{"compound": "NiFe2TcO6", "space_group": "R32", "method": "r2SCAN+U", "atomic volume [Å³/atom]": 10.3}
{"compound": "Li4Ta2S7", "space_group": "C2/m", "method": "DFT (r2SCAN)", "net spin moment [μB per atom]": 0.00}
{"compound": "Be10Al2C5N2", "space_group": "R-3m", "system": "no spin", "method": "DFT (r2SCAN)", "atomic volume [Å³/atom]": 7.5}
{"compound": "Mn2Ir4CuGa", "space_group": "R-3m", "method": "DFT (r2SCAN)", "net spin moment [μB per atom]": 0.00}
{"compound": "PbSiO3", "space_group": "P21/c", "method": "DFT (PBE)", "ρ [g/cm³]": 5.54, "signed distance to the hull of all other phases (positive above) [meV/atom]": 16, "energy of cohesion [eV/atom]": 5.52, "experiment": "PbSiO3 (phase not stated): density 6.49 g/cm³ (given as specific gravity)"}
{"compound": "CaFe4Ni8", "space_group": "I4/mmm, #139", "method": "DFT (r2SCAN)", "net spin moment [μB per atom]": 1.25}
{"compound": "Ce2Os3Pt", "space_group": "P6_3/mmc, #194", "system": "NM calculation", "method": "DFT (PBE)", "atomic volume [Å³/atom]": 18.7}
{"compound": "NaBO2", "space_group": "P21/c", "method": "hybrid DFT (HSE06)", "computed energy gap [eV]": 6.85}
{"compound": "Cs2F4Sr", "space_group": "I4/mmm, #139", "method": "hybrid DFT (HSE06)", "computed energy gap [eV]": 7.61}
{"compound": "LiFeSe2", "space_group": "R3m", "method": "r2SCAN+rVV10", "ρ [g/cm³]": 4.03, "signed distance to the hull of all other phases (positive above) [meV/atom]": 104, "energy of cohesion [eV/atom]": 3.64}
{"compound": "ordered AgGa0.5Al0.5Te2", "space_group": "I-4, #82", "method": "r2SCAN+rVV10", "computed energy gap [eV]": 1.19}
{"compound": "CN2OS2", "space_group": "P2_1/m, #11", "method": "r2SCAN+D4", "atomic volume [Å³/atom]": 16.0}